According to GGA-PBE, rock-salt silicon carbide (remark: doubtful) has an electronic DOS in a window of about ±0.4 eV centered on the Fermi energy of 0.129 states/eV per atom. According to GGA-PBEsol, ZrHf5C5N in Cm has an electronic DOS in a window of about ±0.4 eV centered on the Fermi energy of 0.155 states/eV per atom and an energy of mixing ΔE_mix (reference states: ZrHf5N6 and ZrHf5C6, both in space group C2/m) of -34.48 meV atom⁻¹. According to GGA-PBE, a neutral O interstitial defect in lanthanum palladium germanide (LaPd2Ge2) in I4/mmm (calculated in a cell of 25 atoms) has an electronic DOS in a window of about ±0.4 eV centered on the Fermi energy of 0.531 states/eV per atom. According to RPBE, Fe substituting for Ir in IrO2 in Pa-3 (1 in 8) has an electronic DOS in a window of about ±0.4 eV centered on the Fermi energy of 0.577 states/eV per atom, a near-EF spin polarization of 3.58 %, a total spin magnetic moment of the cell of 2.629 μB and a largest atomic spin magnetic moment of 1.488 μB. At the r²SCAN level, C3Si5 in Amm2 shows an electronic DOS in a window of about ±0.4 eV centered on the Fermi energy of 0.091 states/eV per atom. According to GGA-PBEsol, a S substitutional on N (site 1 of 3) in Zr3CN2 in P-1 (1-in-8 replacement) has an electronic DOS in a window of about ±0.4 eV centered on the Fermi energy of 0.290 states/eV per atom. At the r2SCAN+SOC level, neutral Ti on the Zr site in zirconium titanium nitride (ZrTi2N3) in I4/mmm (calculated in a cell of 30 atoms) shows an electronic DOS in a window of about ±0.4 eV centered on the Fermi energy of 0.406 states/eV per atom. At the rev-vdW-DF2 level, a neutral Ti-site vacancy in titanium platinum selenide (TiPt2Se6) in P-3m1 (calculated in a cell of 36 atoms) (remark: doubtful: the average over energy may be far from the value at the Fermi level itself, and can even change the other way) shows an electronic DOS in a window of about ±0.4 eV centered on the Fermi energy of 0.297 states/eV per atom.